DFT results

According to r²SCAN on HSE06 geometries, Ga on As's site next to O on As's site in zinc-blende GaAs (F-43m) (charge 0, spin 1/2, about C1 symmetry, nucleus: As with 4 Ga at 2.45 to 2.50 Å, 4.04 Å from the atom with the most spin) (remark: the isotropic part lacks core polarization; in a test radical the isotropic part was over 25% off the all-electron value) has an A$_{iso}$(⁷⁵As) of 73.5 MHz and a ⁷⁵As anisotropic hyperfine constant b (A∥ = a + 2b) of 22.5 MHz.